TlVO$_3$·H$_2$O (P2$_1$, monoclinic); r²SCAN; formation energy: -1.67 eV atom⁻¹